Simulation summary

| formula | space group | theory | result |
|---|---|---|---|
| orthorhombic SnMg5Sc6 | Cmmm | r2SCAN meta-GGA | nearest neighbours (Sc–Mg) 3.04 Å; nearest neighbours (Sc–Sn) 3.09 Å |
| CsCoSbCl6 | P312 | r2SCAN+U+rVV10 | nearest neighbours (Co–Cl) 2.46 Å; nearest neighbours (Sb–Cl) 2.66 Å; nearest neighbours (Cs–Cl) 3.42 Å |
| double perovskite FeSr2SbO6 | P2_1/c | r2SCAN+U | nearest neighbours (Sb–O) 1.98 Å; nearest neighbours (Fe–O) 2.02 Å; nearest neighbours (Sr–O) 2.55 Å |
| orthorhombic Pd4ZrHf2Si4 | Immm | r2SCAN meta-GGA | nearest neighbours (Pd–Si) 2.39 Å; nearest neighbours (Zr–Si) 2.80 Å; nearest neighbours (Hf–Si) 2.83 Å |
| CeMn2GaO6 | R3 | r2SCAN+U | nearest neighbours (Mn–O) 1.92 Å; nearest neighbours (Ga–O) 1.98 Å; nearest neighbours (Ce–O) 2.27 Å |
| tetragonal NiCo2W | P4/mmm | r2SCAN meta-GGA | nearest neighbours (Co–Ni) 2.52 Å; nearest neighbours (W–Co) 2.52 Å |
| tetragonal Ca4SbAs2 | I-42d | r2SCAN+rVV10 | nearest neighbours (Ca–As) 2.95 Å; nearest neighbours (Ca–Sb) 3.10 Å |
| monoclinic Mn5Ba2Ge4 | C2/m | r2SCAN meta-GGA | nearest neighbours (Mn–Ge) 2.49 Å; nearest neighbours (Mn–Mn) 2.63 Å; nearest neighbours (Ba–Ge) 3.38 Å |
| orthorhombic Bi2Na8Se | Immm | r2SCAN+rVV10 | nearest neighbours (Na–Se) 2.87 Å; nearest neighbours (Na–Na) 3.11 Å; nearest neighbours (Na–Bi) 3.22 Å |
| monoclinic SnPdNi | P2_1/m | r2SCAN meta-GGA | nearest neighbours (Ni–Sn) 2.55 Å; nearest neighbours (Pd–Sn) 2.70 Å |
| orthorhombic TiHfSb | Pnma | r2SCAN meta-GGA | nearest neighbours (Ti–Sb) 2.75 Å; nearest neighbours (Hf–Sb) 2.91 Å |
| Fr2AuBr7 | I4/mmm | r2SCAN+rVV10 | nearest neighbours (Au–Br) 2.46 Å; nearest neighbours (Br–Br) 2.56 Å; nearest neighbours (Fr–Br) 4.02 Å |